DFT results

PtNi7 (P-6m2) by DFT-PBEsol → a-axis lattice constant 5.003 Å, cell parameter along the c axis 4.095 Å, crystal density 11.33 g cm⁻³, mean nearest-neighbour distance 2.475 Å, minimum first-shell coordination distance d_min of Pt 2.502 Å, longest center-to-vertex distance in the Pt coordination polyhedron 2.527 Å
orthorhombic CAuClSe (Cmcm) by HSE06+D3 → a-axis lattice constant 4.151 Å, cell parameter along the b axis 17.18 Å, cell parameter along the c axis 6.626 Å, crystal density 4.545 g cm⁻³, mean nearest-neighbour distance 1.856 Å, minimum first-shell coordination distance d_min of Au 1.883 Å
monoclinic bismuth diselenide (C2/m), uniaxial [010] strain of -1.2% by HSE06+D3 → a-axis lattice constant 16.73 Å, cell parameter along the b axis 4.108 Å, cell parameter along the c axis 12.19 Å, crystal density 7.344 g cm⁻³, mean nearest-neighbour distance 2.588 Å, minimum first-shell coordination distance d_min of Bi 2.706 Å
orthorhombic intermetallic Nb5Ir7 (Pmm2), biaxial ε∥ = +2.4%, (001) plane by DFT-r2SCAN → a-axis lattice constant 2.894 Å, cell parameter along the b axis 14.04 Å, cell parameter along the c axis 4.737 Å, crystal density 15.62 g cm⁻³, mean nearest-neighbour distance 2.732 Å, minimum first-shell coordination distance d_min of Ir 2.697 Å